DFT results

According to HISS, a N_C center in cubic diamond (C) (net spin moment: 1 μB for charge 0, 0 μB for charge -1) (remark: such values missed their lab check) has a vertical emission energy for radiative electron capture at charge state 0 of 0.54 eV, a vertical photoionisation energy for electron release from charge state -1 of 1.26 eV, a vertical emission energy for radiative capture of a hole by the defect in charge state -1 of 4.76 eV and an E_opt (vertical), hole photoionization to the valence band from charge 0 of 5.48 eV.
According to HSE06, a vacant O site near the interface of (001)-oriented monoclinic ZrO2 on amorphous SiO2 (3.5 Å from interface 2 on the m-ZrO2 side, 3-fold Zr-coordinated site) (remark: one site in one model; the defect moves or rebonds away from this site; a nearby site is lower; a lower state of another sort isn't counted; this method missed its lab check; includes rebonding) has an E_opt(+2→+1) above the valence-band top of monoclinic ZrO2 of 4.83 eV, an E_opt(+1→+2) above the valence-band top of monoclinic ZrO2 of 2.32 eV and a mass-weighted structural difference between the equilibrium geometries in charge states +2 and +1 of 10.3 amu^½ Å.
According to HSE06, Ti_Hf–F_O in Hf1 O4 Zr1 in Pc, No. 7 (polar orthorhombic phase, Hf and Zr in alternate (001) planes, charge 0, spin 1/2, on the O site with 2 Hf and 1 Zr at a mean 2.11 Å, about C1 symmetry, nucleus: Ti with 6 O at 2.02 to 2.43 Å and 1 F at 2.15 Å, part of the defect and with the most spin) (remark: not checked against measurements) has a ⁴⁷Ti quadrupolar coupling constant of 49.4 MHz and a η of 0.38.
At the PBEsol at r2SCAN's lattice level, Zr_La–Al_La in hexagonal La2O3 (charge -1, C1 symmetry, local vibrational mode: the highest of 4 found about its light atoms, mainly a stretch of O-Al) (remark: its lab check passed, but had no case like this) shows an ω_harm of 693 1/cm.